DFT results

## amorphous phase of InGaZnO4 (3 K/ps quench), In atom (neighbours O at 2.10, 2.17, 2.20, 2.20 and 2.48 Å; nearest metal Ga at 2.93 Å; 1.89 Å from the defect) at an O vacancy (charge +1; the missing O was bonded to 2 In and 1 Ga; nearest metals Ga at 1.7 Å, In at 1.9 Å, In at 2.4 Å, Zn at 3.2 Å and Zn at 3.3 Å)
r²SCAN results
remark: a learned potential made the glass; this form is never the stable one in HSE06
net s spin on the atom (in its PAW sphere): 0.035 electrons
net p spin on the atom (in its PAW sphere): 0.045 electrons
net d spin on the atom (in its PAW sphere): 0.016 electrons